{"compound": "IO2", "space_group": "P21/c", "method": "r²SCAN+rVV10", "single-crystal elastic constant C46 [GPa]": -1.1}
{"compound": "GdY2Cu3In3", "space_group": "Amm2", "system": "155Gd Mössbauer spectroscopy", "method": "r2SCAN meta-GGA", "Gd Mössbauer isomer shift with respect to a source in SmPd3 [mm/s]": 0.38, "electric quadrupole interaction parameter eQV_zz for gadolinium [mm/s]": -2.09, "zz component of the Gd electric-field-gradient tensor in its principal axis system [×10²¹ V/m²]": -4.74, "quadrupole asymmetry parameter for gadolinium": 0.82}